crystal & symmetry & case & functional & remark & result \\
\hline
monoclinic hafnium oxide & P2_1/c & Se_O defect, on O bonded to 4 Hf at 2.20 Å on average, magnetization 1 μB per cell at charge +5 and 0 μB per cell at charge +4 & r2SCAN & it has rearranged away from the named sites; one charge is never the lowest (negative U); an unsure charge correction; one charge would lose its carrier to a band; the host also self-traps holes; from an extrapolated curve; such barriers missed their lab check, and real ones can be far lower & Eb (Marcus), hole capture, q = +4 0.51 eV \\
diamond cubic silicon & - & Ti_i defect, M_tot = 3 μ_B at q = +1, M_tot = 2 μ_B at q = 0 & r2SCAN & this level is far from its measurements; such barriers missed their lab check, and real ones can be far lower & Marcus-theory energy barrier to electron capture, initial charge +1 0.02 eV; classical barrier for hole capture at charge state 0 (configuration-coordinate diagram) 1.97 eV \\